Simulation summary

| Crystal | Space group | System | Theory | Result |
|---|---|---|---|---|
| Sc4SSe5 | C2/m | Br substituting for Se (site 1 of 3), 1 in 15 | DFT-r2SCAN | lattice parameter along the a axis 16.62 Å; lattice constant b 3.820 Å; lattice constant c 7.739 Å; average distance from the dopant site to its 4 nearest neighbors 2.841 Å; volume change per atom 0.112 % |
| MgLaZn | P31m | Li substituting for Zn (next to 6 La and 3 Mg), 1 in 9 | DFT-r2SCAN | lattice parameter along the a axis 7.467 Å; lattice constant c 4.742 Å; average distance from the dopant site to its 9 nearest neighbors 3.207 Å; volume change per atom 0.788 % |